First-principles data

[r²SCAN+rVV10] substrate-free ZrO2 film with a thickness of 6 cation layers, cut parallel to the (001) plane of the polar Pca21 crystal, polar axis: c, cell area: 27 Å², adsorbed H2O: 2 per face, H⁺ moved from positive to negative face: 1 (remark: not checked against measurements; rough, as the bare film leaves this phase): reaction energy ΔE_rxn for H2O uptake (per cell, bare-film reference, negative if downhill) = -6.940 eV